Task: estimate the optB88-vdW//rev-vdW-DF2 result for Ti(NH3)F3(ads) → Ti(NH2)F3(ads) + H(ads) on TiN(100) with mixed N/Ti termination (remark: this method puts whole depositions too far uphill).
Answer: reaction energy (each species adsorbed separately) -0.78 eV

Q: What does RPBE//rev-vdW-DF2 give for the reaction CH3C(CH2)CC(CH2)CH3* → CH3C(CH)CC(CH2)CH3* + H* on Ru(10-11) (remark: not checked against measurements)?
A: The reaction energy (each species adsorbed separately) is -0.45 eV.

Q: What does rev-vdW-DF2 give for the reaction TaH2(Cp)* → TaH(Cp)* + H* on N-terminated ε-TaN(10-11) (remark: this method puts whole depositions too far uphill)?
A: The reaction energy (each species adsorbed separately) is -0.02 eV.

Q: What does rev-vdW-DF2//r²SCAN+rVV10 give for the reaction MoOF4 → MoF4* + O* at a full inhibitor layer of acetylacetone (enol) (bound by Hacac → C5H7O2* + ½ H2; 2.7 per nm²) on W(110) (clean surface) (1.48 nm² cell) (remark: not checked against measurements)?
A: The reaction energy (from the separated reactants to the adsorbed products) is -0.77 eV.